DFT results

At the HSE06 hybrid DFT level, K2GeClBr3 (Immm) (on the lattice of Rb2GeClBr3) shows a theoretical minimum direct band gap of 1.865 eV.
According to N12, MgGeAs2 (I-42d) has a theoretical minimum direct band gap of 0.765 eV.
According to r2SCAN meta-GGA, In₃ScO₆ (R3) has a lowest optical phonon frequency at Γ (imaginary shown as negative) of 136.4 cm^-1, an ε∞ (isotropic average) of 4.362, a n∞ (orientational average) of 2.088 and a birefringence (ne − no) of -0.061.
At the GGA-PBEsol level, MoSc₂O₆ (I4̄2m) shows a direction-averaged hole mass mh (harmonic mean) of 1.890 m_e, a Voigt–Reuss–Hill shear modulus of 54.87 GPa, a polycrystalline Young's modulus (Hill) of 147.4 GPa, an elastic stiffness c11 of 196.2 GPa and an elastic stiffness c12 of 150.9 GPa.